Mg2CoH5 [I4mm], start: HSE06 by derived from G0W0@HSE06 -> decrease in the HSE06 bandgap due to the G₀W₀ correction -0.46 eV